## ordered NiGe0.5Si0.5 (P21/m), (010) facet, 6.7 Å film
PET-OMat-S (machine-learned potential) results
surface energy per unit area: 1.50 J m⁻²

## Pb (Fm-3m), (001) surface, 9.8 Å film
PW91 results
remark: doubtful: it includes the strain energy of another functional's geometry
surface energy per unit area: 0.27 J m⁻²
measured: Pb (Fm-3m): mean surface energy = 0.56 J/m² (generally measured just below melting point)

## HfTiC2 (R-3m), (10-10) surface, 5.5 Å film
PET-OMat-S (machine-learned potential) results
surface energy per unit area: 3.50 J m⁻²

## MnP-type nickel monosilicide (Pnma), (001) facet, 11.0 Å film
PBE results
remark: doubtful: it includes the strain energy of another functional's geometry
surface energy per unit area: 1.87 J m⁻²

## Heusler MnCo2Si (Fm-3m), (110) facet, 3.9 Å film
PBE results
remark: doubtful: it includes the strain energy of another functional's geometry
surface energy per unit area: 2.34 J m⁻²

## L10 NiFe, (110) facet, 8.7 Å film
PET-OMat-S (machine-learned potential) results
surface energy per unit area: 2.48 J m⁻²

## TaNb2C3 (Immm), (001) facet, 14.3 Å film
SevenNet-0 (machine-learned potential) results
surface energy per unit area: 2.75 J m⁻²

## ordered W0.5Mo0.5InAs (C2/m), (010) facet, 8.3 Å film
optB86b-vdW results
remark: doubtful: it includes the strain energy of another functional's geometry
surface energy per unit area: 1.07 J m⁻²

## alpha-manganese telluride (P63/mmc), (11-20) facet, 6.3 Å film
PBE results
remark: not the ground state
surface energy per unit area: 0.46 J m⁻²

## GaAlO3 (R3c), (11-20) facet, 7.3 Å film
PBEsol results
surface energy per unit area: 1.82 J m⁻²

## CoFe (Cmmm), (100) facet, 5.6 Å film
EAM (force field) results
surface energy per unit area: 2.00 J m⁻²

## tetragonal diplatinum silicide, (100) facet, 3.9 Å film
PBE results
remark: doubtful: it includes the strain energy of another functional's geometry
surface energy per unit area: 1.56 J m⁻²

## Fe (iron) (Fm-3m), (111) facet, 7.9 Å film
PBEsol results
remark: doubtful
surface energy per unit area: 3.18 J m⁻²
measured: Fe (bcc, Im-3m): mean surface energy = 2.1 J/m²

## MgHg2Zn3O6 (C2), (100) surface, 10.1 Å film
PET-MAD-S 1.6+D3(BJ) (machine-learned potential) results
surface energy per unit area: 0.86 J m⁻²

## Ta2C (Pbcn), (001) surface, 5.4 Å film
SevenNet-l3i5 (machine-learned potential) results
surface energy per unit area: 2.71 J m⁻²

## Cd5STe4 (R3m), (11-20) surface, 9.2 Å film
SCAN results
remark: doubtful: it includes the strain energy of another functional's geometry
surface energy per unit area: 0.25 J m⁻²

## YTaO4 (yttrium tantalate) (P21/c), (010) facet, 9.9 Å film
RPBE results
remark: doubtful: it includes the strain energy of another functional's geometry
surface energy per unit area: 0.64 J m⁻²

## PtHgPb4 (I422), (100) surface, 7.6 Å film
PET-OMat-S (machine-learned potential) results
surface energy per unit area: 0.31 J m⁻²

## ordered Ba0.5Sr0.5O (P4/mmm), (110) facet, 5.4 Å film
SevenNet-l3i5 (machine-learned potential) results
surface energy per unit area: 0.29 J m⁻²

## FeB-type TiSi (Pnma), (001) surface, 5.0 Å film
PBE+D2 results
remark: doubtful: it includes the strain energy of another functional's geometry
surface energy per unit area: 2.78 J m⁻²

## HgZn5Te6 (Cm), (010) facet, 19.5 Å film
r2SCAN results
surface energy per unit area: 0.31 J m⁻²

## A-type scandia, (10-11) facet, 10.3 Å film
PBEsol results
surface energy per unit area: 2.03 J m⁻²

## Co2NiSi6 (Immm), (100) surface, 7.6 Å film
PW91 results
remark: doubtful: it includes the strain energy of another functional's geometry
surface energy per unit area: 1.53 J m⁻²

## TlI (thallium(I) iodide) (Fm-3m), (001) facet, 3.6 Å film
PET-OMat-S (machine-learned potential) results
surface energy per unit area: 0.09 J m⁻²

## Co3Pd (Imm2), (100) facet, 6.4 Å film
r2SCAN results
remark: doubtful: it includes the strain energy of another functional's geometry
surface energy per unit area: 2.03 J m⁻²

## Cs2TiBrICl4 (I4mm), (100) surface, 7.4 Å film
PBE results
remark: doubtful: it includes the strain energy of another functional's geometry
surface energy per unit area: 0.03 J m⁻²

## L12 AuCu3 (Pm-3m), (111) surface, 8.6 Å film
SevenNet-0 (machine-learned potential) results
surface energy per unit area: 1.05 J m⁻²

## trirutile cobalt antimonate, (100) facet, 4.7 Å film
PBEsol results
surface energy per unit area: 1.25 J m⁻²

## ZrTaN2 (P-6m2), (11-20) facet, 6.1 Å film
PET-OMAD-S (machine-learned potential) results
surface energy per unit area: 2.55 J m⁻²

## ordered PbS0.5Se0.5 (Pmn21), (100) facet, 8.6 Å film
LDA results
remark: doubtful: it includes the strain energy of another functional's geometry
surface energy per unit area: 0.42 J m⁻²

## ordered Zr0.5Ti0.5Si (Pmn21), (010) facet, 13.5 Å film
r2SCAN results
surface energy per unit area: 2.54 J m⁻²

## MgO (magnesium oxide), (001) facet, 8.4 Å film
r2SCAN results
remark: doubtful: it includes the strain energy of another functional's geometry
surface energy per unit area: 1.12 J m⁻²
measured: surface energy = 1.2 J/m² (rock-salt, (001) face)